First-principles data

| Crystal | Space group | System | Functional | Remark | Result |
|---|---|---|---|---|---|
| B2GeMgN4 | I-42m, No. 121 | +1.2% [100] uniaxial strain | MACE-MPA-0 (machine-learned potential) | - | strain energy Es 0.823 meV/atom; tension-positive uniaxial stress 2.572 GPa |
| MoO4Zn | P2/c, No. 13 | biaxially strained by -1.5% in the (100) plane | PET-OMat-S (machine-learned potential) | - | strain energy Es 3.531 meV/atom; average in-plane normal stress (+ tensile, − compressive) -3.418 GPa |
| ordered Sn0.25Si0.75 | Cmcm, No. 63 | biaxially strained by -0.75% in the (100) plane | SevenNet-l3i5 (machine-learned potential) | - | strain energy Es 0.947 meV/atom; average in-plane normal stress (+ tensile, − compressive) -0.852 GPa |
| ordered Ge0.25Si0.75 | P-4m2, No. 115 | biaxially strained by +1.5% in the (001) plane | WC | - | strain energy Es 4.473 meV/atom; average in-plane normal stress (+ tensile, − compressive) 2.280 GPa |
| orthorhombic O5V2 | Pmmn, No. 59 | +3% [010] uniaxial strain | MACE-MPA-0 (machine-learned potential) | doubtful: it relaxed to a cell whose proportions differ from the given one's by over 8% | strain energy Es 3.637 meV/atom; tension-positive uniaxial stress 2.747 GPa |
| Mg4ZnO5 | R-3m | +1.6% biaxial strain in the (0001) plane | rigid-ion Morse (force field) | - | strain energy Es 5.116 meV/atom; average in-plane normal stress (+ tensile, − compressive) 5.289 GPa |
| InO4V | Cmcm, No. 63 | strained +0.75% in shear between [010] and [001] | DFT-r2SCAN | - | strain energy Es 0.117 meV/atom; shear stress 0.367 GPa |
| AlO3Y | R-3c, No. 167 | biaxially strained by +1.2% in the (0001) plane | DFT-PBEsol | - | strain energy Es 4.158 meV/atom; average in-plane normal stress (+ tensile, − compressive) 5.760 GPa |
| delafossite AgGaO2 | R-3m, No. 166 | +3% [1-100] uniaxial strain | PET-OMAD-S+D3(BJ) (machine-learned potential) | - | strain energy Es 6.343 meV/atom; tension-positive uniaxial stress 5.745 GPa |
| AgCl7Cs2 | I4/mmm, No. 139 | uniaxial strain ∥ [001]: +2.4%, transverse dimensions constant | DFT-PBEsol | - | strain energy Es 1.740 meV/atom; tension-positive uniaxial stress 0.740 GPa |
| AlCdGaSe3Te | P1, No. 1 | biaxially strained by +1.5% in the (100) plane | SOGGA | - | strain energy Es 2.272 meV/atom; average in-plane normal stress (+ tensile, − compressive) 0.975 GPa |
| Cu2TeBr6 | R-3 | +1.2% uniaxial strain along [1-100] | optPBE-vdW | - | strain energy Es 0.327 meV/atom; tension-positive uniaxial stress 0.315 GPa |
| ordered Cd0.5Zn0.5In2O4 | R3m, No. 160 | biaxially strained by +1.6% in the (0001) plane | r2SCAN+rVV10 | - | strain energy Es 5.363 meV/atom; average in-plane normal stress (+ tensile, − compressive) 4.045 GPa |
| BaF6Ni | R-3m, No. 166 | -1% [1-100] uniaxial strain | optB88-vdW | - | strain energy Es 0.438 meV/atom; tension-positive uniaxial stress -0.994 GPa |
| LaNa2S3ScSe | Pm, No. 6 | +2% biaxial (010) strain at constant perpendicular cell length | vdW-DF3-opt2 | - | strain energy Es 5.792 meV/atom; average in-plane normal stress (+ tensile, − compressive) 1.964 GPa |
| Al2In3N2P3 | R3m, No. 160 | +2.4% [1-100] uniaxial strain | DFT-PBEsol | - | strain energy Es 3.582 meV/atom; tension-positive uniaxial stress 2.544 GPa |
| α-O7V2Zn2 | - | strained +1.5% in shear between [010] and [100] | PET-MAD-S 1.6 (machine-learned potential) | - | strain energy Es 0.237 meV/atom; shear stress 0.376 GPa |
| BeAg2GeS4 | I-4 | +1.12% shear strain between [110] and [001] | DFT-PBEsol | - | strain energy Es 0.202 meV/atom; shear stress 0.301 GPa |
| beta-O3Te | - | uniaxial strain ∥ [0001]: +1.6%, transverse dimensions constant | r2SCAN+D3(BJ) | - | strain energy Es 2.459 meV/atom; tension-positive uniaxial stress 4.878 GPa |
| BaB2PbO6 | R-3 | +2% biaxial strain in the (10-10) plane | DFT-r2SCAN | - | strain energy Es 4.768 meV/atom; average in-plane normal stress (+ tensile, − compressive) 2.756 GPa |
| cristobalite-type AlO4P | I-4, No. 82 | biaxially strained by -2% in the (001) plane | MS-PBEl | - | strain energy Es 2.182 meV/atom; average in-plane normal stress (+ tensile, − compressive) -0.730 GPa |
| wurtz-stannite CdCu2Se4Si | - | +1% [100] uniaxial strain | PET-OMat-S (machine-learned potential) | - | strain energy Es 0.443 meV/atom; tension-positive uniaxial stress 0.632 GPa |
| scheelite-type MoO4Sr | I41/a, No. 88 | biaxially strained by +4.5% in the (100) plane | DFT-PBEsol | - | strain energy Es 17.38 meV/atom; average in-plane normal stress (+ tensile, − compressive) 4.089 GPa |
| cubic Laves phase Cr2Nb | - | uniaxial strain ∥ [001]: +1.6%, transverse dimensions constant | PET-OMat-S (machine-learned potential) | - | strain energy Es 3.032 meV/atom; tension-positive uniaxial stress 4.358 GPa |
| L21 Co2FeGe | - | -1.2% [110] uniaxial strain | SevenNet-0 (machine-learned potential) | - | strain energy Es -1.466 meV/atom; tension-positive uniaxial stress 1.124 GPa |
| Cl6Rb2S | Fm-3m, No. 225 | +1% [111] uniaxial strain | DFT-r2SCAN | - | strain energy Es 0.214 meV/atom; tension-positive uniaxial stress 0.249 GPa |
| wolframite-type NbO4Sc | P2/c, No. 13 | -2% [001] uniaxial strain | DFT-PBEsol | - | strain energy Es 2.952 meV/atom; tension-positive uniaxial stress -4.082 GPa |
| BC4CuN4 | P-43m, No. 215 | biaxially strained by -0.8% in the (001) plane | PET-MAD-S 1.6 (machine-learned potential) | - | strain energy Es 0.047 meV/atom; average in-plane normal stress (+ tensile, − compressive) -0.074 GPa |
| CaPd2AsP3 | Imm2 | +1.2% biaxial strain in the (001) plane | BEEF-vdW | - | strain energy Es 2.931 meV/atom; average in-plane normal stress (+ tensile, − compressive) 1.889 GPa |
| ordered Mg0.75Zn0.25O | P-6m2, No. 187 | +1.5% biaxial (0001) strain at constant perpendicular cell length | PET-OMat-S (machine-learned potential) | - | strain energy Es 4.536 meV/atom; average in-plane normal stress (+ tensile, − compressive) 4.025 GPa |
| ordered Si0.5Ge0.5 | P-6m2, No. 187 | biaxially strained by +1% in the (0001) plane | DFT (LDA) | - | strain energy Es 2.653 meV/atom; average in-plane normal stress (+ tensile, − compressive) 2.034 GPa |
| zinc-blende BP | - | -2.4% [001] uniaxial strain | AM05 | - | strain energy Es 6.564 meV/atom; tension-positive uniaxial stress -7.501 GPa |